formula; symmetry; system; theory; result
orthorhombic Ba2Ag4HgAl5; No. 38; -; DFT-r2SCAN; "density 6.42 g/cm³; energy above competing phases 3 meV/atom; cohesive energy 3.14 eV/atom; states at Fermi level 0.30 per eV per atom"
hexagonal Sm2RuAl3; No. 194; NM calculation; DFT-PBE; formation energy -0.56 eV per atom
orthorhombic VMn2Co3As3; No. 38; -; DFT-r2SCAN; volume 13.2 Å³ per atom
tetragonal Pt3Tl4Bi2; No. 140; -; DFT-r2SCAN; "shear modulus 21 GPa; Young's modulus 59 GPa"